Simulation summary

compound & space group & case & method & remark & result & lab value \\
\hline
Al3Ta2 & C2/m & - & r²SCAN+SOC & - & formation energy from the elements -0.27 eV per atom & Al3Ta2 (phase not stated): formation enthalpy -94.6 kJ/mol (298 K, Knudsen effusion mass spectrometry) \\
MoHfGe4 & C2/m & - & SG4 & - & formation energy from the elements -0.39 eV per atom & - \\
SnPbSeS & Pmm2 & biaxially strained by +3% in the (100) plane & GGA-PBEsol & - & lowest zone-center optical phonon frequency (negative if imaginary) -107.8 1/cm & - \\
InKO2 & P63/mmc & biaxially strained by +2% in the (11-20) plane & LDA & - & mean atomic volume 14.3 Å³/atom & - \\
AgCu2Sn & Ama2 & - & MS-B86bl & - & N(E) within ~0.2 eV of EF 0.262 states/eV per atom & - \\
ordered Mg0.4Hg0.6S & R-3m & - & rev-vdW-DF2 & - & formation energy from the elements -0.66 eV per atom & - \\
Ca2SrSSe2 & Immm & - & GGA-PBEsol & - & mean high-frequency relative permittivity 5.510; n∞ (orientational average) 2.347 & - \\
C3Ge2Si & Imm2 & - & r²SCAN & - & theoretical density 4.918 g/cm3; ⟨dNN⟩ 1.788 angstrom; a-axis lattice constant 3.186 angstrom; length of lattice vector b 9.538 angstrom; length of lattice vector c 4.654 angstrom; mean bond length between the C site and its 4 nearest neighbours 1.859 angstrom & - \\
hafnium lead carbide & P63/mmc & biaxially strained by +1.5% in the (0001) plane & HSE & - & theoretical E_gap 0.00 eV & - \\
MoW2S6 & Cm & - & r²SCAN+D3(BJ) & - & mean atomic volume 17.9 Å³/atom & - \\
ZnHg2CdS4 & Cm & - & r²SCAN & - & theoretical lowest direct band-gap energy E_dir 0.721 eV & - \\
Sn2HgMgP4 & I-4 & - & DD-RSH-CAM & - & theoretical E_gap 1.27 eV & - \\
AlScYMg & F-43m & - & LDA & - & mean atomic volume 21.5 Å³/atom & - \\
Ta2TiC2 & Immm & - & r²SCAN & - & ρ(300 K) 24.6 micro-ohm cm & - \\
cobalt monoboride & Cmcm & - & GGA-PBEsol & - & N(E) within ~0.2 eV of EF 0.350 states/eV per atom; average Fermi velocity 3.216 10⁵ m/s; isotropically averaged Drude plasma energy 3.678 eV; product of resistivity and electron mean free path, averaged over directions 13.00 10⁻¹⁶ Ω m² & - \\
In2GaAlP4 & P3m1 & at 6 GPa & GFN1-xTB (tight binding) & - & mean atomic volume 22.3 Å³/atom & - \\
CdNi6Ti & P4/mmm & - & PBEsol+SOC & - & theoretical E_gap 0.00 eV & - \\
Ga3AlP2AsSb & Pmm2 & - & MN15-L & doubtful & electron effective mass 0.29 mₑ & - \\
TiCrRu2Ir4 & P4/mmm & - & r²SCAN & - & theoretical density 16.12 g/cm3; ⟨dNN⟩ 2.657 angstrom; a-axis lattice constant 5.390 angstrom; length of lattice vector c 3.797 angstrom; average bond length from Ir to its 12 closest atoms 2.692 angstrom; average bond length from Ru to its 12 closest atoms 2.692 angstrom & - \\
Na2Ca2SbBi & P4mm & - & HISS+SOC & - & mean atomic volume 36.1 Å³/atom & - \\
SrCaPdGa & Amm2 & - & SCAN & doubtful: it includes the strain energy of another functional's geometry & formation energy from the elements -0.63 eV per atom & - \\
AlTi2Si & P4/mmm & - & MACE-MPA-0 (machine-learned potential) & - & lowest zone-center optical phonon frequency (negative if imaginary) 204.4 1/cm & - \\
NbTaHf & I4mm & - & HSE & - & theoretical E_gap 0.00 eV & - \\
2H-SiC & P63mc & +2.4% uniaxial strain along [1-100], other dimensions held & r²SCAN & - & strain-induced change in total energy 9.524 meV per atom; longitudinal stress in uniaxial tension (+) or compression (−) 12.22 GPa & - \\